Formula & Space group & Theory & R at λ = 450 nm [%] & R at λ = 550 nm [%] & R at λ = 633 nm [%] & R at λ = 650 nm [%] \\
\hline
PrCu₄Al₈ & I4/mmm & r²SCAN & 66 & 63 & 63 & 63 \\
Ca$_{2}$HfPt$_{4}$Si$_{3}$ & P$\bar{4}$m2, no. 115 & r²SCAN & 43 & 41 & 45 & 44 \\
Y$_{5}$HfSb$_{6}$ & C2/m, no. 12 & r²SCAN+rVV10 & 40 & 42 & 42 & 41 \\
SrCaAgIn & F-43m & r²SCAN & 52 & 47 & 37 & 39 \\
PtInGe & R$\bar{3}$m, no. 166 & r²SCAN & 56 & 50 & 57 & 59 \\
Ti3NbZn2 & P4/mmm & r²SCAN & 53 & 55 & 54 & 53 \\
La$_{8}$P$_{3}$Se$_{4}$F & R$\bar{3}$m, no. 166 & r²SCAN+rVV10 & 23 & 13 & 9 & 12 \\
Sc$_{2}$TaCo$_{3}$ & Cmmm, no. 65 & r²SCAN & 53 & 49 & 45 & 45 \\